DFT results

Crystal & Space group & Case & Theory & Remark & net spin moment [μ_B/atom] \\
\hline
FeCoPd4Ni10 & C2/m & - & DFT (PBEsol) & - & 0.74 \\
KMnTe$_{2}$ & I-4m2 & (100) face, t$_{film}$ = 6.4 Å & hybrid DFT (HSE06) & - & 1.00 \\
Co$_{2}$PtPd & P4/mmm & (110) face, t$_{film}$ = 7.5 Å & hybrid DFT (HSE06) & doubtful: the cells may be in different spin or electronic states, so their differences needn't come from the stated change & 1.34 \\
Ni3Fe4Cu & Cmmm & - & WC & - & 1.57 \\
O′3-type Na$_{3}$SbCo$_{2}$O$_{6}$ & - & (010) face, t$_{film}$ = 13.6 Å & hybrid DFT (HSE06) & - & 0.50 \\
MoTlO$_{4}$ & Cmmm & - & hybrid DFT (HSE06) & - & 0.17 \\
Co$_{3}$Si & Cmcm & (001) face, t$_{film}$ = 7.3 Å & hybrid DFT (HSE06) & doubtful: the cells may be in different spin or electronic states, so their differences needn't come from the stated change & 1.25 \\
CaMnAsH & P4/nmm & (100) face, t$_{film}$ = 7.6 Å & DFT (LDA) & - & 0.58 \\